When MgZn3O4 (P3m1) (-3.6% biaxial strain in the (0001) plane, other dimensions held) is calculated with rigid-ion Morse (force field), the E_strain is 35.10 meV atom⁻¹ and the average in-plane stress (σxx + σyy)/2 (tensile > 0) is -14.49 GPa.